Compound & Space group & Case & Functional & Result \\
\hline
BaZnGa & Pnma, No. 62 & - & r2SCAN meta-GGA & a-axis lattice constant 8.188 Å; b lattice parameter 4.965 Å; lattice constant c 7.561 Å \\
In2NAs & P1, No. 1 & - & r2SCAN meta-GGA & a-axis lattice constant 3.865 Å; b lattice parameter 6.380 Å; lattice constant c 10.48 Å \\
Ga2SeTe2 & Cm, No. 8 & Te-site Sb, 1 of 14 replaced & r2SCAN meta-GGA & a-axis lattice constant 7.274 Å; b lattice parameter 12.15 Å; lattice constant c 4.143 Å; average bond length at the dopant site (3 nearest neighbors) 2.638 Å; per-atom volume change ΔV/V0 -0.640 % \\
B5P3AsSb & R3m, No. 160 & P-site S (site 3 of 3), 1 of 12 replaced & r2SCAN meta-GGA & a-axis lattice constant 3.357 Å; lattice constant c 40.96 Å; average bond length at the dopant site (4 nearest neighbors) 2.082 Å; per-atom volume change ΔV/V0 0.068 % \\
In5P4Sb & Cm, No. 8 & - & r2SCAN meta-GGA & a-axis lattice constant 14.14 Å; b lattice parameter 4.268 Å; lattice constant c 10.45 Å \\
In3Ga4PAs6 & Cm, No. 8 & - & r2SCAN meta-GGA & a-axis lattice constant 17.99 Å; b lattice parameter 4.117 Å; lattice constant c 10.08 Å; interaxial angle β in the conventional cell 112.0 degrees \\
TlSe-type InGaTe2 & - & Ga-site Ni, 1 of 8 replaced & r2SCAN meta-GGA & a-axis lattice constant 8.371 Å; lattice constant c 6.869 Å; per-atom volume change ΔV/V0 -2.807 % \\
Sr2CuSi2O7 & P-421m, No. 113 & O-site N (site 1 of 3), x_N = 3.57% & HSE06 hybrid DFT & a-axis lattice constant 8.132 Å; lattice constant c 5.101 Å; average bond length at the dopant site (2 nearest neighbors) 1.728 Å; per-atom volume change ΔV/V0 0.692 % \\